## Al$_3$Mn (space group I4/mmm), ISPIN = 1
DFT (r2SCAN) results
formation enthalpy: -0.01 eV/atom
measured: Al3Mn (phase not stated): formation enthalpy = -15.3 kcal/mol (298 K)

## WC-type zirconium monotelluride
DFT (r2SCAN) results
formation enthalpy: -1.04 eV/atom

## B$_4$Ti$_3$Zn (space group Pmmm)
DFT (r2SCAN) results
formation enthalpy: -0.89 eV/atom

## AlAs$_5$Ga$_4$ (space group R3m)
r2SCAN+rVV10 results
formation enthalpy: -0.47 eV/atom